Calculated properties

* a parallel bilayer of CdI2-type ZnI2 in AbC AbC stacking, sites lettered from the bottom, anions in capitals: r2SCAN+rVV10 (remark: rough, as the fitted sliding curve is poor) interlayer shear phonon frequency with the layers treated as rigid 11.8 cm-1
* IrSi (space group Pnma), Cl trapped at a vacancy of Si, Cl next to 6 Ir and 2 Si: r2SCAN (remark: not checked against measurements; the small cell strains the interstitial, raising its energy) binding energy Eb between the vacancy and the Cl interstitial (zero-point vibrations omitted, positive if binding is favourable) 4.54 eV, interstitial Cl–vacancy binding energy including zero-point energy (positive = attractive) 4.57 eV
* θ-Al2O3 (space group C2/m), Si on Al's site next to Si on Al's site, charge -1, spin 1/2, on the Al site with 4 O at a mean 1.77 Å and the Al site with 6 O at a mean 1.93 Å, about Cs symmetry, nucleus: Al with 4 O at 1.77 to 1.82 Å, 2.72 Å from the atom with the most spin, mean of 2 alike: r2SCAN on HSE06 geometries (remark: this charge is never the stable one) ²⁷Al nuclear quadrupole coupling constant (NQCC) -2.98 MHz, net spin within the atom's Voronoi cell 0.149 electrons
* Si on Hf's site near the interface of HfO2 on Si(001), 3.1 Å into the amorphous HfO2 from interface 1, the upper (001) face of Si against HfO2, at a site bonded to 6 O, Fermi level at the VBM of Si, against Si and hcp Hf: r2SCAN (remark: one site in one model; not checked against measurements) defect formation energy in charge state 0 2.99 eV
* initially bare Rh(111), after adsorbing 8.0 O per nm², 0.75 nm² cell: r2SCAN+rVV10 (remark: r2SCAN+rVV10's magnetism here may be an artefact; this method missed its lab check on level shifts) φ 6.29 eV, change in work function from the unmodified surface 1.04 eV
* titanium monocarbide (TiC) (space group Fm-3m), substitutional iron impurity at the carbon site (Fe(C)): RPBE on r2SCAN geometries magnetic moment on the Fe atom 0.81 μB
* Q³ α-cristobalite SiO2(101) surface (4.9 SiOH nm⁻²), band of the Si-O stretch of OH bonded to Hf and Si (one mode per cell) at the reacting site before the step O-HfBr3* + H2S → O-HfBr2(SH)* + HBr (earlier: HfBr4 binds at O-H and loses Br as HBr), A_cell = 1.6 nm²: PBEsol bond length averaged over the stretching bonds 1.687 angstrom
* otherwise H-covered Ge(110), reaction In(CH3)3(g) → In(CH3)2* + CH3* (dissociative adsorption) at two bonded surface atoms (bare Ge and bare Ge), 1.36 nm² cell: RPBE//r2SCAN+rVV10 (remark: r2SCAN+rVV10 missed its lab check on barriers) Ea from the adsorbed state 0.26 eV, ETS − E(separated reactants) 0.40 eV, Ea,rev 1.59 eV, Ea,overall (largest energy increase from any state to a later one) 0.40 eV
* boron nitride (BN) (space group F-43m), B recoil, PKA coordinated by 4 N, 184-atom supercell, 0 K, recoil direction [-1 -0.72 0.65], 11° from the direction to a bonded neighbor, impact parameter 0.3 Å with the N atom 1.5 Å ahead, single trajectory, PKA energy 35.7 eV: HSE06 on r2SCAN geometries (remark: not checked against measurements) E_stored (relaxed defect configuration) 14.47 eV
* single nickel adatom at a close-packed step of Nb(110): transition-state theory on r2SCAN+rVV10 with PBEsol's prefactor (remark: this method missed its lab check on barriers; the program warned about an electronic state; the slab's magnetism may be an artefact) k_edge per path for hopping along the step foot (T = 25 °C) 170000 s⁻¹, k_edge per path for hopping along the step foot (T = 100 °C) 4.9e+06 s⁻¹, k_edge per path for hopping along the step foot (T = 250 °C) 2.2e+08 s⁻¹, k_edge per path for hopping along the step foot (T = 400 °C) 1.8e+09 s⁻¹
* solid Hf(C17H29)(C7H7) (C17H29 has SMILES CC(C)(C)c1cc(C(C)(C)C)[c-](C(C)(C)C)c1, C7H7 has SMILES C1=CC=C[CH-]C=C1), molecular crystal, space group P21/c, 4 formula units per primitive cell, hypothetical packing copied from the Zr analogue: PBE0-D4//rev-vdW-DF2 (remark: the same calculation in rev-vdW-DF2 missed its lab check on differences between like compounds) electronic sublimation energy (no vibrational corrections) 104.7 kJ/mol, ΔH_sub(298 K) estimated as ΔE_static − 2RT 99.7 kJ/mol, D4 term of the sublimation energy excluding zero-point and thermal effects 128.1 kJ/mol
* near-interfacial V_O in a stack of nitrided SiO2 on the polar basal planes of 4H-SiC, 5.6 Å into the amorphous SiO2 from interface 1, the Si face, (0001), of 4H-SiC against nitrided SiO2, total charge 0, reaction: Si-Si + HF → Si-F + H-Si: r2SCAN+rVV10 (remark: one path at one site in one model; may include a change elsewhere in the stack; not checked against measurements) initial-state energy relative to the isolated neutral site and gas-phase HF -0.54 eV, relative energy of the final state (zero: separated neutral site and HF gas molecule) -3.17 eV
* a-In-Ga-O (cation ratio In:Ga = 2:1), metal with a share of the trapped electrons at an O vacancy holding one H (charge -1; with two electrons trapped on metals): HSE06 ΔSCF on r2SCAN geometries (remark: not checked against measurements; a learned potential made the glass; without the cell's charged background, about 0.2 eV higher per unit of positive charge; most sites may ionize in a larger cell; some sites aren't minima in HSE06; some sites include a lasting rearrangement of the glass; most sites are probably less stable than at charge +1) minimum In 3d core-level binding-energy shift over 26 In sites (relative to the In mean in the defect-free film) -0.85 eV, In 3d chemical shift with respect to the average In 3d binding energy in the defect-free film, highest of 26 sites where that atom is indium -0.12 eV, mean shift in In 3d core-electron binding energy (ΔCEBE) across the 3 sites whose first coordination shell is 3 O, measured from the In average in the defect-free film -0.59 eV, mean In 3d binding-energy shift of the 3 sites coordinated by 3 O and 1 H, referenced to the mean for In in the defect-free film -0.20 eV, mean shift in In 3d core-electron binding energy (ΔCEBE) across the 13 sites whose first coordination shell is 4 O, measured from the In average in the defect-free film -0.49 eV, mean shift in In 3d core-electron binding energy (ΔCEBE) across the 4 sites whose first coordination shell is 5 O, measured from the In average in the defect-free film -0.51 eV
* aqueous conversion of [Zr(C2O4)2(OH)(H2O)3]⁻ (dodecahedral, singlet, ligand bound by 4 carboxyl O) to [Zr(C2O4)2(OH)(H2O)]⁻ (octahedral, singlet, ligand bound by 4 carboxyl O), balanced by liquid water; ligand, in any protonation state: oxalate: PBE0-D3(BJ)/SMD//B3LYP-D4 with no outer waters (remark: not checked against measurements) standard Gibbs free energy change at 25 °C -8.7 kJ/mol
* wurtzite gallium(III) nitride, manganese-nitrogen pair (Mn(Ga)–N(i)), charge state -1, S = 2, approximately Cs symmetry: r2SCAN on HSE06 geometries summed spin population Σρ(Ga) 0.10 electrons, summed spin population Σρ(Mn) 3.81 electrons, summed spin population Σρ(N) 0.09 electrons
* F-decorated N vacancy close to the interface of Si3N4 on Si(001), a-Si3N4 side of interface 1, d = 0.3 Å: HISS (remark: one site in one model; a nearby site is lower; a lower state of another sort isn't counted; the defect moves or rebonds away from this site; includes a wider rearrangement of the stack; not checked against measurements) energy gain on capture of a free F atom (positive if bound) without change of the charge state +1 7.57 eV, energy gained on binding a free fluorine atom when the Fermi level lies at the valence band maximum of silicon 8.15 eV
* HfO2(-111) (monoclinic, fluorinated surface, 18.3 F/nm²), reaction HfCl* + 3 F* → Hf vacancy + HfF3Cl(g) at a top Hf atom (originally bonded to 6 F; already out on the surface, 6.3 Å from its lattice site), restructured surface, 1.31 nm² supercell: ωB97M-V//r2SCAN+rVV10 (remark: not checked against measurements; the surface has many rebuilt forms, and lower ones may exist; the surface is metastable, as it has a lower form) E_des of the etch product 2.57 eV
* interstitial Ga atom in the vicinity of the a-Al2O3/a-InGaZn4O7 interface, 0.2 Å inward from interface 1 in amorphous Al2O3, bonded to 4 O at q = +3 and to 3 O + 2 Zn at q = +1: HSE06 (remark: one site in one model; this method missed its lab check) isotropic Ga-69 hyperfine coupling constant of the atom with the largest spin density, charge state +2 2373.5 MHz
* Sr-substituted wurtzite Zn0.67Mg0.33O (16.7% cation-site substitution), stress-free, single Zn24Mg16Sr8O48 special quasirandom structure, collective polarization reversal through the hexagonal-BN-like intermediate: r2SCAN (remark: not checked against measurements) ΔEsw (switching barrier) 72.3 meV per formula unit, end-point energy difference of the switching path (final minus initial) at fixed dopant arrangement -5.5 meV per formula unit, Ps along c (ΔP/2) 71.2 μC/cm²
* ruthenium metal (Ru) (space group Fm-3m), under uniaxial tension along [221], all other stress components relaxed: r2SCAN length of the most stretched Ru–Ru bond at 0% tensile strain 2.676 angstrom, length of the most stretched Ru–Ru bond at 1% tensile strain 2.701 angstrom, length of the most stretched Ru–Ru bond at 2.5% tensile strain 2.739 angstrom
* interstitial O near the SiO2/Si(110) interface, 1.2 Å into Si from interface 2, 2 Si bonds at q = 0, 2 Si bonds at q = -2: TASK (remark: one site in one model; its rebonding leaves an atom further out short of a bond; a charge may be bound only by the small cell; the same calculation in HSE06 missed its lab check) disproportionation energy U_eff for 2 D^q → D^(q+1) + D^(q−1), q = -1 -2.90 eV
* a-Ga-Zn-O (cation ratio Ga:Zn = 1:1), H atom (neighbours Ga at 1.59 Å (which has 3 O), Ga at 2.14 Å (2 O); nearest O at 2.64 and 2.78 Å) at an O vacancy holding one H (charge -1; as H on metal; the missing O was bonded to 2 Ga and 1 Zn; nearest metals Ga at 1.8 Å, Ga at 1.8 Å, Zn at 2.4 Å, Zn at 3.0 Å and Zn at 3.3 Å): r2SCAN (remark: such values missed their lab check, which had only other elements; a learned potential made the glass; metals trap two of the electrons) ²H quadrupolar coupling constant (C_Q) 0.078 MHz, electric-field-gradient (EFG) asymmetry η 0.04
* reaction Hf(NH2)CpCl2* → Hf(HCl)Cp(NH)Cl* on Hf/N-terminated HfN(100): RPBE//rev-vdW-DF2 (remark: this method puts whole depositions too far uphill) energy of reaction with all species adsorbed separately 2.93 eV
* wet-etch step in which NH3 in water breaks the Ta-O bond of the Ta2O5 cluster model TaO(OH)2-OTaO(OH)2, 3 additional explicit water molecules, 1 M etchant, alternative to the lowest pathway found, incoming group binds to the metal first: ωB97M-V/C-PCM//B3LYP-D4 (remark: this method missed its lab check; the metal has fewer neighbors than in many solids, so may react far more easily than its film; the metal may hold too few waters; ωB97M-V's barriers on metals are below measured ones; forms with a further bridge, which can be much lower, were left out) ΔG‡ at 25 °C (maximum rise in G from the reactants or any prior minimum) 104.4 kJ/mol
* free-standing (111) slab of monoclinic (P21/c) HfO2 with 6 cation layers, bare, doped with 2 N for O and 1 O vacancy per 49 Å² cell, dopants in the second cation layer: r2SCAN+rVV10 (remark: not checked against measurements; includes a lasting rearrangement of the host; includes a move of the O vacancy to the surface; the k-mesh can miss a band edge) depth of the valence band maximum below the vacuum level of the face near the dopants 6.35 eV, ionization energy at the surface far from the dopants 7.12 eV, E_vac − E_CBM at the surface near the dopants 2.28 eV, EEA at the face opposite the dopant side 3.06 eV, calculated band-gap energy (counting any surface states) 4.07 eV
* (Ti, C)-codoped zb-Al0.67Sc0.33N (Ti on 8.33% of cation sites, C on 8.33% of anion sites), zero stress, one Al28Sc16Ti4C4N44 special quasirandom structure (SQS): PBEsol (remark: not checked against measurements) a-axis length 4.563 angstrom
* equiatomic iron-cobalt (CoFe) (space group Pm-3m), sheared along [1-11] on (110), cell otherwise free to relax: PBEsol true shear stress τ at γ = 1.4% 1.01 GPa, true shear stress τ at γ = 3.5% 2.48 GPa, true shear stress τ at γ = 7% 4.81 GPa, true shear stress τ at γ = 10.5% 6.61 GPa, true shear stress τ at γ = 14% 7.63 GPa, true shear stress τ at γ = 16.2% 7.79 GPa
* monoclinic zirconium dioxide (space group P2_1/c), calcium-titanium pair (Ca(Zr)–Ti(Zr)), charge -1, spin 1/2, about C1 symmetry, nucleus: O with 3 Zr at 2.06 to 2.15 Å, 2.74 Å from the atom with the most spin: HSE06 (remark: this charge is never the stable one) smallest-magnitude principal value of the ¹⁷O hyperfine tensor -0.47 MHz, ¹⁷O principal hyperfine coupling constant (middle by magnitude) -0.60 MHz, largest-magnitude principal value of the ¹⁷O hyperfine tensor -11.1 MHz, core-polarization contribution to the ¹⁷O isotropic hyperfine coupling constant 2.75 MHz
* β-gallium(III) oxide (space group C2/m), zirconium-vacancy pair (Zr(Ga)–v(Ga)), Ga site of CN 4 (mean Ga–O 1.84 Å) plus Ga site of CN 6 (mean Ga–O 2.00 Å), net spin 1 μB at charge -1, 0 μB at charge -2, metastable at charges -1 and -2: HSE06 + one-dimensional multiphonon theory (remark: one charge is never the lowest (negative U); such values missed their lab check badly, and real capture can be far faster) direct NMP electron capture cross section, 300 K, charge state -1 5.4e-19 cm², direct NMP electron capture cross section, 150 K, charge state -1 8.9e-20 cm², direct NMP electron capture cross section, 450 K, charge state -1 1.6e-18 cm², electron capture coefficient Cn at 300 K by direct multiphonon capture, initial charge state -1 1.2e-11 cm³/s, activation energy of the electron capture cross-section near 300 K, charge state -1 0.07 eV
* LaF3(0001) facet, ligand transfer F* + AlCl(CH3)2 → CH3* + AlFCl(CH3), which hands CH3 to a top La atom (originally bonded to 9 F; already with 1 CH3 in place of as many F), A = 1.33 nm² per surface cell: RPBE//r2SCAN+rVV10 (remark: not checked against measurements; the ligand ends on another atom) energy change of reaction, separated reactants to products after desorption 1.12 eV, product desorption energy 0.17 eV
* an uncharged 180° domain wall in an SnS-type monolayer of GeS, at +4% strain along the armchair axis with the other axis held, started between two rows, two walls per 10 cells: PBEsol (remark: not checked against measurements; the wall may be at a saddle, and functionals differ widely) σDW (negative if stripe domains are more stable) 90.88 meV/Å, domain wall thickness from the maximum gradient between adjacent rows 3.7 angstrom, ratio of the peak polar displacement between domain walls to that of the monodomain layer 1.01
* La2O3(0001) (hexagonal, hydroxylated, 10.0 OH/nm²), N atom (in C7H11HfN; bonded to 2 C and Hf; accepting 2 H bonds from O) of the adsorbed product of the step O-H* + O-Hf(C5H5)(NMe2)2* → (O)2Hf(C5H5)(NMe2)* + HNMe2 (earlier: HfCp(NMe2)3 binds at O-H and loses NMe2 as HNMe2), adsorbed at a surface density of 0.83 × 10¹⁴ per cm²: r2SCAN ΔSCF on r2SCAN+rVV10 geometries (remark: its lab check passed, but had no case like this; one of several forms of this termination; the surface is metastable, as it has a lower form; the product may have lower forms; a little less sure, as it converged slowly) EB(N 1s) (adsorbate-free surface E_vac = 0, calibrated to one experimental line) 401.95 eV